Compound, Symmetry, Functional, E_form [eV per atom], observed
rock-salt InN, #225, r2SCAN+rVV10, -0.02, InN (P63mc): formation enthalpy = -4.8 kcal/mol (298 K)